Simulation summary

PBE predicts that wurtzite MgO has a min. optical phonon freq. at Γ (imag. as negative) of 185.9 cm⁻¹. GFN1-xTB (tight binding) gives wurtzite GaAs (P63mc) (+1% biaxial strain in the (10-10) plane) a min. optical phonon freq. at Γ (imag. as negative) of 48.43 cm⁻¹. PBEsol gives wurtzite CdS (P6₃mc, no. 186) a min. optical phonon freq. at Γ (imag. as negative) of 41.82 cm⁻¹. GFN1-xTB (tight binding) gives Si₅Sn (Imm2, no. 44) (external pressure of 1 GPa) a min. optical phonon freq. at Γ (imag. as negative) of 70.73 cm⁻¹. PBEsol gives CdSeTeZn (P3m1, no. 156) (under uniaxial strain of +0.8% in the [112̄0] direction) a min. optical phonon freq. at Γ (imag. as negative) of 34.02 cm⁻¹. PBE gives PbSb2O6-type SrSb2O6 (P-31m) (-1.5% biaxial strain in the (0001) plane) a min. optical phonon freq. at Γ (imag. as negative) of 119.3 cm⁻¹ and an average high-frequency dielectric constant of 3.404. PET-OMat-S (machine-learned potential) gives BePb₂SrTi (P4/nmm, no. 129) a min. optical phonon freq. at Γ (imag. as negative) of 43.74 cm⁻¹. SevenNet-l3i5+D3(BJ) (machine-learned potential) gives HfSSe (P2₁/m, no. 11) a min. optical phonon freq. at Γ (imag. as negative) of 59.27 cm⁻¹. MACE-MPA-0 (machine-learned potential) gives HfSe₄Ti (P4̄m2, no. 115) a min. optical phonon freq. at Γ (imag. as negative) of -53.53 cm⁻¹. PBE+D3(BJ) gives BiSbSe₃ (R3m, no. 160) a min. optical phonon freq. at Γ (imag. as negative) of 48.03 cm⁻¹. MACE-MPA-0 (machine-learned potential) gives Cd₂SSe (P4̄m2, no. 115) (+1.2% [100]/[001] shear strain) a min. optical phonon freq. at Γ (imag. as negative) of 43.23 cm⁻¹. PET-OMat-S (machine-learned potential) gives HfSe₄V (Cmmm, no. 65) a min. optical phonon freq. at Γ (imag. as negative) of 19.62 cm⁻¹. SevenNet-0 (machine-learned potential) gives paraelectric LiO₃Ta a min. optical phonon freq. at Γ (imag. as negative) of -169.9 cm⁻¹. PBE gives AsBGaSb (P3m1, no. 156) a min. optical phonon freq. at Γ (imag. as negative) of 34.00 cm⁻¹. PET-OMat-S (machine-learned potential) gives Mn2SeTe (P-4m2) (remark: not the ground state) a min. optical phonon freq. at Γ (imag. as negative) of 52.95 cm⁻¹. PBE+D3(BJ) gives Al₂AsN (P4/mmm, no. 123) (under uniaxial strain of -4.5% in the [100] direction) a min. optical phonon freq. at Γ (imag. as negative) of -330.7 cm⁻¹. PET-OMAD-S+D3(BJ) (machine-learned potential) predicts that Be2GaN2Cl (P-6m2) has a min. optical phonon freq. at Γ (imag. as negative) of -178.1 cm⁻¹. PBEsol gives MgTi (R3̄m, no. 166) (constrained to the MgHf lattice) a min. optical phonon freq. at Γ (imag. as negative) of 108.7 cm⁻¹. LDA gives C₂GeTi (P6₃mc, no. 186) (-0.8% (0001) biaxial strain) a min. optical phonon freq. at Γ (imag. as negative) of 73.61 cm⁻¹. PBE predicts that cubic O₃PbTi has a min. optical phonon freq. at Γ (imag. as negative) of -178.3 cm⁻¹. PET-MAD-S 1.6 (machine-learned potential) gives ZnSiPSb (R3m) a min. optical phonon freq. at Γ (imag. as negative) of 65.14 cm⁻¹. rSCAN predicts that alpha-GeTe has a min. optical phonon freq. at Γ (imag. as negative) of 109.2 cm⁻¹. PBE predicts that wurtzite HgSe (constrained to the CdSe lattice) has a min. optical phonon freq. at Γ (imag. as negative) of 18.93 cm⁻¹. SevenNet-l3i5 (machine-learned potential) predicts that AgHgAsTe3 (Cc) has a min. optical phonon freq. at Γ (imag. as negative) of 19.94 cm⁻¹.